Computed values

r2SCAN gives a Ga atom (bonded to 4 O; 3.40 Å from the defect) at an O vacancy (charge +2; the missing O was bonded to 1 In, 1 Ga and 2 Zn; nearest metals Ga at 2.2 Å, In at 2.4 Å, Zn at 2.7 Å, Zn at 2.9 Å and Ga at 3.3 Å) in InGaZnO4 quenched into the amorphous state at 270 K ps⁻¹ (remark: such values missed their lab check; a learned potential made the glass) a ⁷¹Ga quadrupolar coupling constant C_Q of 19.4 MHz and an electric-field-gradient (EFG) asymmetry η of 0.33.